Computed values

ordered MgSn₀.₅Ge₀.₅O₃ in #146 / DFT (PBEsol) / E_f -2.2 eV/atom
ordered NaAl₀.₅Ga₀.₅S₁.₅Te₀.₅ in #1 / PBEsol+D3(BJ) (remark: doubtful: it includes the strain energy of another functional's geometry) / E_f -1.0 eV/atom
ordered SrPdAuSi₁.₅Ge₀.₅ in #5 / DFT (PBEsol) / E_f -0.7 eV/atom
Ru₄NiPt₃P₄ in #215 / r2SCAN+rVV10 / E_f -0.5 eV/atom
Ba₂SrZn in #123 / r2SCAN+D3(BJ) (remark: doubtful: it includes the strain energy of another functional's geometry) / E_f -0.1 eV/atom
Ba₄AgZn in #123 / DFT (r2SCAN) / E_f -0.2 eV/atom
Sn₅PbAs₆ in #8 / DFT-LDA (remark: doubtful: it includes the strain energy of another functional's geometry) / E_f 0.0 eV/atom
Ca₂Mg₂AsS₂Cl in #44 / vdW-DF3-opt1 / E_f -1.7 eV/atom
RuAl₂ in #225 / OFR2 / E_f -0.3 eV/atom
Y4Al3GaO12 in P-1 / DFT (PBEsol) / E_f -3.3 eV/atom
Ta₂MoC₂Si in #107 / hybrid DFT (HSE06) / E_f -0.2 eV/atom
Ba₂N₂Te in #12 / r2SCAN+D3(BJ)-ATM / E_f -1.2 eV/atom
MgZrZn₆ in #123 / PET-OMat-S (machine-learned potential) / E_f -0.2 eV/atom
Ga3AlSb4 in Amm2 / hybrid DFT (HSE06) / E_f -0.3 eV/atom
YSi₂TaO₈ in #119 / GAM (remark: doubtful: it includes the strain energy of another functional's geometry) / E_f -2.6 eV/atom
Cd3PbSe4 in Pmmm / AM05 / E_f -0.5 eV/atom
W3Rh2Pt in P3m1 / mBEEF / E_f 0.0 eV/atom
CaNiZn in #74 / r2SCAN+rVV10 (remark: doubtful: it includes the strain energy of another functional's geometry) / E_f -0.2 eV/atom
ordered Cd₀.₈Zn₀.₂S₀.₆Te₀.₄ in #160 / DFT (PBEsol) / E_f -0.5 eV/atom
Ca₂AuSb in #123 / hybrid DFT (HSE06) (remark: doubtful: it includes the strain energy of another functional's geometry) / E_f -0.9 eV/atom
Zn₅Tl₂S₈ in #119 / PET-OMat-S (machine-learned potential) / E_f -0.6 eV/atom
InB₃As₂Sb₂ in #160 / DFT-LDA / E_f 0.3 eV/atom
Ni₄ZnAl₃ in #123 / OFR2 (remark: doubtful: it includes the strain energy of another functional's geometry) / E_f -0.6 eV/atom
ordered In₂Sb₀.₅P₀.₅Bi in #82 / AM05 / E_f 0.0 eV/atom
Hf₃NbC₄ in #123 / DFT (PBEsol) / E_f -0.9 eV/atom
Zn₂OCl₂ in #164 / RPA@r2SCAN / E_f -1.4 eV/atom
Ti2SnS2Se4 in P3m1 / rVV10 / E_f -0.9 eV/atom
SrZnB₂O₅ in #5 / SevenNet-0+D3(BJ) (machine-learned potential) / E_f -2.5 eV/atom
Nb₃IrPt₂ in #123 / hybrid DFT (HSE06) / E_f -0.8 eV/atom
CdPbSe2 in P4/mmm / SevenNet-0 (machine-learned potential) / E_f -0.5 eV/atom
Pt₂CdGa in #123 / DFT (PBEsol) / E_f -0.5 eV/atom
ordered Zr₀.₇₅Ti₀.₂₅Se₀.₅Te₁.₅ in #10 / optB88-vdW (remark: doubtful: it includes the strain energy of another functional's geometry) / E_f -1.1 eV/atom